DFT results

Task: estimate the r²SCAN result for Pa3AcO8 (#166).
Answer: NN Pa–O separation 2.19 angstrom and NN Ac–O separation 2.52 angstrom

Task: estimate the r2SCAN+rVV10 result for C11H12Br2N2Pd (#2).
Answer: NN H–C separation 1.08 angstrom, NN N–C separation 1.33 angstrom, C–C nearest-neighbor distance 1.37 angstrom, NN Pd–C separation 1.94 angstrom and NN Pd–Br separation 2.46 angstrom

Q: What does r²SCAN give for In2Sr5Ba5 (#12)?
A: The NN Sr–In separation is 3.50 angstrom, the NN Ba–In separation is 3.69 angstrom, the NN Ba–Sr separation is 3.76 angstrom and the Ba–Ba nearest-neighbor distance is 4.00 angstrom.

Task: estimate the r2SCAN+U result for TiCrBiO6 (#102).
Answer: NN Ti–O separation 1.94 angstrom, NN Cr–O separation 1.98 angstrom and NN Bi–O separation 2.10 angstrom

Q: What does r²SCAN give for Y4Ta2In3C3 (C2/c)?
A: The NN Ta–C separation is 2.13 angstrom, the NN Y–C separation is 2.48 angstrom and the In–In nearest-neighbor distance is 2.93 angstrom.

Q: What does r²SCAN give for Al2TaTi5 (#55)?
A: The NN Ti–Al separation is 2.85 angstrom, the NN Ti–Ta separation is 2.85 angstrom and the Ti–Ti nearest-neighbor distance is 2.86 angstrom.

Q: What does r²SCAN give for Bi2CaO4 (#62)?
A: The NN Bi–O separation is 2.16 angstrom and the NN Ca–O separation is 2.43 angstrom.

Task: estimate the r2SCAN+U result for VNb3Mn2O12 (#7).
Answer: NN V–O separation 1.66 angstrom, NN Nb–O separation 1.81 angstrom and NN Mn–O separation 2.11 angstrom

Q: What does r2SCAN+rVV10 give for In2ScTmTe4 (#10)?
A: The NN Sc–Te separation is 2.96 angstrom, the NN Tm–Te separation is 3.03 angstrom and the NN In–Te separation is 3.32 angstrom.

Q: What does r²SCAN give for Na2K3F6 (#12)?
A: The NN Na–F separation is 2.15 angstrom and the NN K–F separation is 2.54 angstrom.

Q: What does r2SCAN+rVV10 give for C30H10Eu4O26 (P-1)?
A: The NN H–O separation is 0.97 angstrom, the NN H–C separation is 1.08 angstrom, the NN C–O separation is 1.25 angstrom, the C–C nearest-neighbor distance is 1.39 angstrom and the NN Eu–O separation is 2.32 angstrom.

Q: What does r²SCAN give for BaCaGa2Al2 (P-3m1)?
A: The NN Ga–Al separation is 2.54 angstrom, the NN Ca–Ga separation is 3.31 angstrom and the NN Ba–Al separation is 3.64 angstrom.

Task: estimate the r²SCAN result for RuCoSrSi2 (#119).
Answer: NN Co–Si separation 2.31 angstrom, NN Ru–Si separation 2.31 angstrom and NN Sr–Si separation 3.27 angstrom

Q: What does r2SCAN+rVV10 give for CaAg2Na2Br6 (#12)?
A: The NN Ag–Br separation is 2.84 angstrom, the NN Ca–Br separation is 2.87 angstrom and the NN Na–Br separation is 2.91 angstrom.

Task: estimate the r²SCAN result for Zn9Y3Ge2 (#71).
Answer: Zn–Zn nearest-neighbor distance 2.46 angstrom, NN Zn–Ge separation 2.52 angstrom and NN Y–Zn separation 3.05 angstrom

Q: What does r²SCAN give for Ir3Te2Se4 (#12)?
A: The NN Ir–Se separation is 2.45 angstrom and the NN Ir–Te separation is 2.62 angstrom.